DFT results

perovskite BaTiO3 with 4 Na for Ba and 4 Ta for Ti in 8 formula units, one quasi-random cell, stress-free, space group Cc, pseudocubic axes a ≤ b ≤ c by LDA (remark: the same calculation in r2SCAN+rVV10 missed its lab check; the cell is polar, so this may be a frozen ferroelectric's response) -> soft phonon frequency for polarization along a 55 cm-1, soft-mode frequency (E ∥ b) 54 cm-1, soft-mode frequency (E ∥ c) 54 cm-1, relative weight of the soft mode in the phonon part of the permittivity (E ∥ a) 0.38, b-axis soft-mode contribution normalized to the b-axis ionic dielectric constant 0.13, soft-mode dielectric strength normalised to the sum over all polar phonons (E ∥ c) 0.13
amorphous SiO2 with 4.1 OH per nm², reaction O-H* + O-Sb(NMe2)2* → (O)2Sb(NMe2)* + HNMe2 (later ligand exchange; following O-H* + Sb(NMe2)3 → O-Sb(NMe2)2* + HNMe2; the grafted Sb is bonded to one O of the surface), 1.45 nm² cell by r2SCAN+rVV10 (remark: one patch of a glass that a learned potential made) -> ΔZPE‡ -0.07 eV
Zr in P63/mmc, Hf migration by the vacancy mechanism, on Zr's site, paired with a vacancy of Zr by optB86b-vdW on r2SCAN geometries (remark: not checked against measurements) -> migration barrier within the (001) plane 0.75 eV, upper bound on the migration barrier for three-dimensional diffusion 0.86 eV, peak energy of the highest impurity–vacancy exchange step, measured from the most strongly bound impurity–vacancy pair 0.75 eV, E_b(solute–vacancy), with E_b > 0 for attraction 0.01 eV
wurtzite GaN in P6_3mc, Li_Ga-Zn_Ga, in its lowest form at each charge by DD-r2SCAN (remark: the pair may not be bound; not checked against measurements) -> (2-/3-) charge transition level above the VBM 2.34 eV, pressure derivative of the (-2/-3) level position above the valence-band maximum 4 meV/GPa, pressure coefficient of the depth of the (-2/-3) charge transition level below the conduction band edge 34 meV/GPa
baddeleyite-type HfO2, Sc_Hf-Zr_Hf, charge 0, spin 1/2, about C1 symmetry, nucleus: Hf with 7 O at 2.04 to 2.23 Å, 2.23 Å from the atom with the most spin by PBEsol on HSE06 geometries (remark: the isotropic part lacks core polarization) -> A_iso(¹⁷⁷Hf) -10.7 MHz, ¹⁷⁷Hf anisotropic hyperfine parameter b (A∥ = a + 2b) -0.36 MHz
a-InGaZnO (In:Ga:Zn = 2:1:3), O atom (of a hydroxyl; neighbours Zn at 2.01 Å (which has 4 O), Zn at 2.02 Å (4 O), Zn at 2.04 Å (4 O); H at 0.979 Å; 0.98 Å from the defect) at interstitial H (charge +1; as a hydroxyl; nearest metals Zn at 2.5 Å, Zn at 2.5 Å, In at 2.7 Å, Zn at 2.7 Å and In at 3.0 Å), 1 eV broadening, energy scale calibrated to ZnO's measured peak by r2SCAN with half a core hole (remark: not checked against measurements; a learned potential made the glass) -> absolute height of the 1st of 2 peaks in the oxygen K-edge absorption spectrum 1.74 Mb, O K-edge XANES peak height (absolute cross section, 2nd of 2 peaks) 0.85 Mb
interstitial H near the interface of Al2O3 on cation-terminated In0.5Ga0.5As(001), 0.6 Å into the amorphous Al2O3 from interface 1, the upper cation-terminated (001) face of In0.5Ga0.5As against Al2O3, bonded to 1 O at charge +1, bonded to 1 O at charge -1, Fermi level at the VBM of In0.5Ga0.5As, against H2 molecules by r2SCAN (remark: one site in one model; includes a wider rearrangement of the stack; the H stays a proton, with its electrons on the stack's own atoms; not checked against measurements) -> E_form(q = -1) 1.55 eV
hexagonal BN, B_N-C_N, at the measured lattice, charge -1, atom: B with 3 B at 1.57 to 1.60 Å, part of the defect by PBEsol ΔSCF on r2SCAN geometries (remark: such values missed their lab check, which had only other elements) -> binding-energy shift of the B 1s photoemission peak from its position in the defect-free material -5.15 eV
w-Al0.833Mg0.083Hf0.083N with a 180° domain wall on (11-20), the armchair inversion boundary, one random arrangement of 240 sites by HSE06 on r2SCAN+rVV10 geometries (remark: not checked against measurements) -> domain wall energy 255 mJ/m², average activation energy per unit wall area for moving a flat domain wall by one step 230 mJ/m²
4H-CSi, Si_C-H_i, on the quasi-cubic site of C, net spin 1 μB at charge 0 and 0 μB at charge -1, in a metastable form at charge 0 by r2SCAN (remark: one charge is never the lowest (negative U); such values missed their lab check) -> PL band width W(0 K) for electron capture by the 0 state 0.36 eV, emission linewidth at 0 K for hole capture by the -1 charge state 0.34 eV
S3SeZn4 in P-43m, Te_Se center, an ordered alloy by HSE06 -> stable dopant charge state q (the only one) 0.00 e
CHOH(ads) on Ir(111) with an initial EtCp coverage of 1.2 per nm², 1.61 nm² cell by rev-vdW-DF2 -> smallest bond length between C of the adsorbate and Ir of the surface 1.90 angstrom, intra-adsorbate C–H bond length 1.10 angstrom, intra-adsorbate C–O bond length 1.32 angstrom, intra-adsorbate O–H bond length 1.00 angstrom
hydroxylated α-Al2O3(0001), with 15.3 bridging OH per nm², band of the bend of OH bonded to two Al and Ru (the 2nd highest in wavenumber of 3 such; one mode per cell) at the reacting site after the step O-H* + Ru(EtCp)2 → O-Ru(EtCp)* + EtCpH, 1.4 nm² cell by r2SCAN+rVV10 (remark: not checked against measurements; the product may have lower forms) -> IR intensity per cell from the dynamic dipole normal to the surface 26 km/mol
gas-phase ligand exchange Rh(hfac)(CO)2 + SiH2Cl2 → RhCl(CO)2 + SiH2ClOC(CF3)(CHC(CF3)(O)), hfac: hexafluoroacetylacetonate by transition-state theory with Eckart tunneling on PW6B95-D3(BJ)//ωB97X-D3(BJ) (remark: not checked against measurements; a lower saddle may exist) -> log10 rate constant (cm3 molecule-1 s-1, 100 °C, high-P limit) -28.1, log10 rate constant (cm3 molecule-1 s-1, 200 °C, high-P limit) -25.4, log10 rate constant (cm3 molecule-1 s-1, 300 °C, high-P limit) -23.7, log10 rate constant (cm3 molecule-1 s-1, 400 °C, high-P limit) -22.4
Si0.5Ge0.5(100)-(2×1), with one F on each dimer atom, etch step (*Si)GeF3 + HF(g) → *SiH + GeF4(g) (HF breaking the last Ge-Si back bond; once the site has reacted with 2 F2), at the Ge that starts bonded to F at 1.70, F at 1.76, F at 1.76, F at 2.27 and Si at 2.37 Å, whose 2.37 Å bond breaks, 1.22 nm² cell by HSE06-D3(BJ)//r2SCAN+rVV10 with a ωB97M-V cluster correction (remark: not checked against measurements; may include the relief of strain in an etched pit; one random arrangement of the alloy; other bonds change too) -> relative energy of the separated products (separated reactants = 0) 0.16 eV, energy of the adsorbed products relative to the separated reactants -0.31 eV, energy required to desorb the volatile reaction product 0.48 eV
Ta2C in P-3m1, N trapped at a vacancy of Ta, N next to 5 Ta and 1 C, host C displaced off the lattice sites by r2SCAN (remark: not checked against measurements) -> ZPE-uncorrected E_bind(N_i–vacancy) with attraction taken as positive 1.26 eV, E_bind(N_i–vacancy) incl. ZPE (attraction positive) 1.26 eV
reaction Ni(dmap)2(g) + Al(CH3CH(CH2)CH3)3(g) → NiAl(s) + 2 CH3N(CH3)CH2C(CH3)O(g) + 3 CH3C(CH2)CH3(g) + 5/2 H2(g), dmap: 1-dimethylamino-2-propoxide by ωB97M(2) with measured sublimation enthalpies and rev-vdW-DF2's formation energy of the solid (remark: the same calculation in ωB97M-V missed its lab check) -> ΔH(298 K) of reaction 2.38 eV
pristine rhodium (111) substrate, Cl atom (in Cl2OW; bonded to W, and to Rh of the surface) of reacted WOCl4 (split into Cl2OW (on Rh) and 2 × Cl (on Rh)), coverage 1.01 per nm² by RPBE ΔSCF on r2SCAN+rVV10 geometries (remark: its lab check passed, but had no case like this; other products may be lower) -> E_B(Cl 2p3/2) (E_F = 0, calibrated to one experimental line) 198.85 eV
the aqueous oxidation of the Si-Ge bond of Si(GeH3)3-GeH3 (a cluster model of SiGe) by H2O2 with HCl, 3 further explicit waters, etchant at 1 mol/L, its parts already together, one-step oxidation by PBE0-D3(BJ)/SMD//B3LYP-D4 (remark: this method missed its lab check) -> G(reactant complex) − G(separated reactants) at 25 °C 25.9 kJ mol⁻¹, ΔG‡ (separated-reactant reference), Si-O and Ge-O formation with Si-Ge and O-O rupture and 2 H transfers, 25 °C 135.0 kJ mol⁻¹, relative free energy of the product complex (PC) at 25 °C, with the sum of the isolated reactants set to zero -369.8 kJ mol⁻¹
β-Si3N4(0001) with NH2 at 6.0 × 10¹⁴ cm⁻² and NH at 6.0 × 10¹⁴ cm⁻², reaction N-H* + ZnMe2 → N-ZnMe* + CH4 (first ligand exchange), 1.50 nm² cell by RPBE//r2SCAN+rVV10 (remark: not checked against measurements) -> reactant adsorption energy (negative if bound) 0.21 eV, ΔE from infinitely separated reactants to infinitely separated products -0.35 eV, reaction energy ΔE at the best site sampled, with reactants and products at infinite separation -0.19 eV, ΔE (separated reactants → adsorbed products, before desorption) -0.26 eV, energy cost of releasing the product molecule from the surface into the gas phase -0.09 eV
amorphous In-Zn-O with In:Zn = 5:1, In atom (bonded to 6 O; 2.83 Å from the defect) at two interstitial H from a split H2 (charge 0; as one H on metal and a hydroxyl; the metals nearest to either H are In at 1.8 Å, Zn at 2.3 Å, In at 2.6 Å, In at 2.8 Å and In at 3.2 Å) by LAK on r2SCAN geometries (remark: such values missed their lab check, which had only other elements; a learned potential made the glass; the sign means little, as η is near 1) -> nuclear quadrupole interaction constant C_Q(¹¹⁵In) 234 MHz
an N vacancy with added H near the interface of pseudomorphic Al0.25Ga0.75N on GaN(0001), 1.0 Å into the Al0.25Ga0.75N from interface 1, the Ga face, (0001), of GaN against Al0.25Ga0.75N by HSE06 (remark: one site in one model; the passivant doesn't stay bonded at the defect; not checked against measurements) -> binding energy (positive if bound) relative to interstitial H 5.0 Å into the Al0.25Ga0.75N (Fermi level at the VBM of GaN) -0.16 eV, binding energy (positive if bound) relative to interstitial H 5.0 Å into the Al0.25Ga0.75N (Fermi level at mid-gap of GaN) 0.78 eV
reaction Al(acac)(CH3)* → Al(acac)* + CH3* on Al/Ru-terminated RuAl(110), acac: acetylacetonate by rev-vdW-DF2 (remark: this method missed its lab check) -> reaction barrier measured from the adsorbed reactant 0.50 eV
Mo3Si in Pm-3n, vacancy-assisted Bi migration, on Mo's site, paired with a vacancy of Mo by r2SCAN -> bismuth Bader net charge in the minimum-energy state 0.10 e, local magnetic moment on Bi in the most stable configuration 0 μ_B, ground-state relaxation volume 3.1 Å^3, minimum Bi-Si distance in the ground state 2.77 angstrom, minimum Bi-Mo distance in the ground state 2.84 angstrom